CaCu2O3 (Pmmn) by PBEsol+DMFT => calculated band gap 1.85 eV
Ni3Pt4Cu (P4/mmm), uniaxially strained by +1% along [001] by DFT-PBEsol => calculated band gap 0.00 eV
Ga2BiSbO8 (Immm) by SCAN0 => calculated band gap 2.54 eV
C6H28N6S6Ge2 (P-1), in the unit cell of C6H28N6S6Sn2 by DFT-HSE06 => calculated band gap 3.78 eV